formula & theory & remark & log10 of the doping limit per cm³ \\
\hline
Ta-doped WS2 (10^20.6 cm⁻³) grown at 1100 °C with an anion share of 0.8 & our DFT code (r2SCAN) & in holes, at the solubility limit & 20.82 \\
SnS, doped with 10^19.7 cm⁻³ Na, grown at 500 °C with anion share 1 and 10^−4 bar of hydrogen, annealed at 350 °C & VASP (PBEsol) & hydrogen from H2 or its compound with the anion, whichever gives it the lower chemical potential; in holes, at the solubility limit & 20.48 \\
hexagonal 4H-SiC with Al at a doping level of 10^20.45 cm⁻³ (growth conditions: 2200 °C, anion share 1) & HSE06 defect energies in mass action & in holes, at the solubility limit & 19.38 \\
Cd-doped GaSe (10^18.1 cm⁻³) grown at 700 °C with an anion share of 1 & VASP (PBEsol with hybrid band edges) & in holes, at the solubility limit & 16.30 \\